Formula & Symmetry & System & Method & Result & measured \\
\hline
trigonal Hf₂TaC₂N & No. 164 & - & r2SCAN & elastic constant C33 522.3 GPa; elastic constant C44 217.6 GPa; Drude plasma energy (mean over directions) 5.572 eV; Drude plasma energy (in the basal plane) 6.204 eV; Drude plasma energy (along c) 4.021 eV; resistivity times mean free path, ρλ (mean over directions) 13.33 10⁻¹⁶ Ω m² & - \\
wurtzite beryllia & - & - & PBE & elastic constant C33 463.7 GPa; elastic constant C44 136.8 GPa; Poisson's ratio (Hill average) 0.207; longitudinal speed of sound in a polycrystal 11.86 km/s; transverse speed of sound in a polycrystal 7.208 km/s; elastic Debye temperature 1238 K & C33 494 GPa (bromellite), C44 147.7 GPa (wurtzite, 298 K, ultrasonic), Poisson's ratio 0.26 (hexagonal, ceramic, 99.5% pure), longitudinal speed of sound 11.5 km/s (ceramic, sample density 2.84 g/cm3, not fully dense), transverse speed of sound 7059 m/s (ceramic, 99.5% pure, density 2.86 g/cm3, goniometric acoustic velocity), Debye temperature 1173 K \\
tetragonal ordered AlP₀.₅As₀.₅ & No. 115 & - & PBEsol & elastic constant C33 117.6 GPa; elastic constant C44 55.25 GPa; Poisson's ratio (Hill average) 0.272; Vickers hardness (empirical estimate) 6.454 GPa; longitudinal speed of sound in a polycrystal 6.666 km/s; transverse speed of sound in a polycrystal 3.732 km/s & - \\
delafossite AgInO2 & R-3m & +1.5% biaxial strain in the (0001) plane & PBEsol & elastic constant C33 300.5 GPa; elastic constant C44 12.24 GPa; energy relative to the unstrained cell 3.357 meV/atom; mean in-plane stress, positive in tension 2.787 GPa; Poisson's ratio (Hill average) 0.376 & - \\
zircon-type lutetium orthovanadate & No. 141 & at 3 GPa & PBEsol & elastic constant C33 335.6 GPa; elastic constant C44 47.86 GPa; Poisson's ratio (Hill average) 0.343; longitudinal speed of sound in a polycrystal 6.079 km/s; transverse speed of sound in a polycrystal 2.969 km/s; elastic Debye temperature 428.4 K & - \\
hexagonal Li₂CuSb & No. 194 & - & PBEsol & elastic constant C33 72.84 GPa; elastic constant C44 19.35 GPa; Poisson's ratio (Hill average) 0.227; longitudinal speed of sound in a polycrystal 4.364 km/s; transverse speed of sound in a polycrystal 2.594 km/s; elastic Debye temperature 328.4 K & - \\
hexagonal Ta₂MoN₃ & No. 174 & - & PBEsol & elastic constant C33 612.7 GPa; elastic constant C44 155.9 GPa; Drude plasma energy (mean over directions) 4.245 eV; Drude plasma energy (in the basal plane) 4.330 eV; Drude plasma energy (along c) 4.072 eV; resistivity times mean free path, ρλ (mean over directions) 12.34 10⁻¹⁶ Ω m² & - \\
AlH3 & R-3c & at 1.5 GPa & LDA & elastic constant C33 139.5 GPa; elastic constant C44 64.44 GPa; Poisson's ratio (Hill average) 0.103; longitudinal speed of sound in a polycrystal 8.530 km/s; transverse speed of sound in a polycrystal 5.675 km/s; elastic Debye temperature 943.2 K & - \\
trigonal TiMo₃Al₂C₂ & No. 156 & - & r2SCAN & elastic constant C33 329.2 GPa; elastic constant C44 148.1 GPa; Poisson's ratio (Hill average) 0.226; longitudinal speed of sound in a polycrystal 7.462 km/s; transverse speed of sound in a polycrystal 4.440 km/s; elastic Debye temperature 617.9 K & - \\
tetragonal B₂AlN₃ & No. 119 & - & PBEsol & elastic constant C33 606.7 GPa; elastic constant C44 240.4 GPa; Poisson's ratio (Hill average) 0.205; Vickers hardness (empirical estimate) 33.52 GPa; longitudinal speed of sound in a polycrystal 13.17 km/s; transverse speed of sound in a polycrystal 8.025 km/s & - \\
tetragonal zinc tin phosphide & No. 122 & on the lattice of ZnSnAs2 & PBEsol & elastic constant C33 77.05 GPa; elastic constant C44 43.93 GPa; Poisson's ratio (Hill average) 0.158; longitudinal speed of sound in a polycrystal 4.649 km/s; transverse speed of sound in a polycrystal 2.962 km/s; elastic Debye temperature 331.1 K & unstrained ZnSnP2 (chalcopyrite, I-42d): Debye temperature 352 K \\
GaScN2 & R-3m & - & PBEsol & elastic constant C33 449.3 GPa; elastic constant C44 112.7 GPa; Poisson's ratio (Hill average) 0.250; longitudinal speed of sound in a polycrystal 8.261 km/s; transverse speed of sound in a polycrystal 4.770 km/s; elastic Debye temperature 724.3 K & - \\
trigonal ordered Sc₀.₅Al₀.₅N & No. 156 & - & PBEsol & elastic constant C33 172.9 GPa; elastic constant C44 74.17 GPa; Poisson's ratio (Hill average) 0.330; longitudinal speed of sound in a polycrystal 8.504 km/s; transverse speed of sound in a polycrystal 4.287 km/s; elastic Debye temperature 621.4 K & - \\
trigonal Sc₂AlN₃ & No. 164 & - & PBEsol & elastic constant C33 485.4 GPa; elastic constant C44 149.6 GPa; Poisson's ratio (Hill average) 0.213; longitudinal speed of sound in a polycrystal 10.09 km/s; transverse speed of sound in a polycrystal 6.096 km/s; elastic Debye temperature 925.4 K & - \\
BaAlGeH & P3m1 & -2% biaxial strain in the (0001) plane & PBEsol & elastic constant C33 70.16 GPa; elastic constant C44 43.95 GPa; energy relative to the unstrained cell 7.682 meV/atom; mean in-plane stress, positive in tension -3.005 GPa; Poisson's ratio (Hill average) 0.213; longitudinal speed of sound in a polycrystal 4.809 km/s & - \\
hexagonal Ta₂VN₃ & No. 187 & - & PBEsol & elastic constant C33 875.5 GPa; elastic constant C44 248.1 GPa; Poisson's ratio (Hill average) 0.210; longitudinal speed of sound in a polycrystal 7.395 km/s; transverse speed of sound in a polycrystal 4.481 km/s; elastic Debye temperature 685.6 K & - \\
BeZnSeTe & R3m & - & PBEsol & elastic constant C33 126.2 GPa; elastic constant C44 29.78 GPa; Poisson's ratio (Hill average) 0.269; longitudinal speed of sound in a polycrystal 4.535 km/s; transverse speed of sound in a polycrystal 2.549 km/s; elastic Debye temperature 300.4 K & - \\
tetragonal Co₂ZrSi₂ & No. 139 & - & PBEsol & elastic constant C33 347.2 GPa; elastic constant C44 123.5 GPa; Poisson's ratio (Hill average) 0.254; longitudinal speed of sound in a polycrystal 7.302 km/s; transverse speed of sound in a polycrystal 4.193 km/s; elastic Debye temperature 587.5 K & - \\
hexagonal Zr₂TaHfN₄ & No. 187 & - & PBEsol & elastic constant C33 568.5 GPa; elastic constant C44 140.1 GPa; Poisson's ratio (Hill average) 0.252; longitudinal speed of sound in a polycrystal 6.878 km/s; transverse speed of sound in a polycrystal 3.959 km/s; elastic Debye temperature 583.3 K & - \\
hexagonal ordered Zr₀.₅Hf₀.₅C & No. 187 & - & PBEsol & elastic constant C33 351.8 GPa; elastic constant C44 192.0 GPa; Poisson's ratio (Hill average) 0.243; longitudinal speed of sound in a polycrystal 6.732 km/s; transverse speed of sound in a polycrystal 3.921 km/s; elastic Debye temperature 558.8 K & - \\
hcp yttrium & No. 194 & - & PBEsol & elastic constant C33 83.74 GPa; elastic constant C44 25.99 GPa; Drude plasma energy (mean over directions) 4.149 eV; Drude plasma energy (in the basal plane) 3.488 eV; Drude plasma energy (along c) 5.227 eV; resistivity times mean free path, ρλ (mean over directions) 9.841 10⁻¹⁶ Ω m² & C33 76.9 GPa (hexagonal, single crystal, 298 K, adiabatic), C44 24.3 GPa (single crystal) \\
GaBAs2 & P-4m2 & - & PBEsol & elastic constant C33 180.2 GPa; elastic constant C44 80.75 GPa; Poisson's ratio (Hill average) 0.216; Vickers hardness (empirical estimate) 10.16 GPa; longitudinal speed of sound in a polycrystal 5.886 km/s; transverse speed of sound in a polycrystal 3.541 km/s & - \\
wurtzite BP & P63mc & +1% uniaxial strain along [0001] & PBEsol & elastic constant C33 442.1 GPa; elastic constant C44 132.5 GPa; energy relative to the unstrained cell 1.607 meV/atom; uniaxial stress, positive in tension 4.481 GPa; Poisson's ratio (Hill average) 0.128; longitudinal speed of sound in a polycrystal 11.29 km/s & unstrained BP (F-43m): Poisson's ratio 0.19 \\
hexagonal cadmium(II) sulfide & - & - & PBEsol & elastic constant C33 96.36 GPa; elastic constant C44 15.15 GPa; Poisson's ratio (Hill average) 0.372; longitudinal speed of sound in a polycrystal 4.191 km/s; transverse speed of sound in a polycrystal 1.893 km/s; elastic Debye temperature 218.5 K & C33 94.8 GPa (greenockite, single crystal, 298 K, constant electric field), C44 15.04 GPa (hexagonal, single crystal, constant electric field), Poisson's ratio 0.38 (hexagonal, polycrystal, 293 K), longitudinal speed of sound 4.5 km/s (300 K), transverse speed of sound 1800 m/s (hexagonal, class 6mm, piezoelectrically stiffened shear mode v4D), Debye temperature 215 K (from elastic constants, low-temperature limit, T = 0) \\